When Ga2Te3 in Imm2 is calculated with DFT-PBEsol (remark: without LO-TO splitting), the highest-frequency Γ mode without LO–TO splitting is 224 cm^-1.